Simulation summary

PBEsol run on ScLiNa2Cl6 in R3, rhombohedral, neutral vacancy on the chlorine sublattice (site 1 of 2), 40-atom cell, from the pure elements finished: defect formation energy = 4.18 eV
HSE06 run on TiCoAgAl in P4mm, (110) surface, 12.1 Å film finished: work function = 4.18 eV
PBEsol run on Ta2NbRu in Fm-3m finished: density of states within about 0.4 eV of the Fermi level = 0.632 states/eV per atom
r2SCAN+SOC run on Sn2BaGe2 in I4/mmm, tetragonal, neutral vacancy on the barium sublattice, 25-atom cell finished: density of states within about 0.4 eV of the Fermi level = 0.394 states/eV per atom